Computed values

## monoclinic Si₄Se₃S in C2, #5
r2SCAN+rVV10 results
excess enthalpy over a mechanical mixture of C2/m SiS and C2/m SiSe: 0.893 meV per atom

## monoclinic Si₂SeS in C2, #5
DFT (LDA) results
remark: doubtful: it relaxed to a cell whose proportions differ from the given one's by over 8%
excess enthalpy over a mechanical mixture of C2/m SiS and C2/m SiSe: 0.119 meV per atom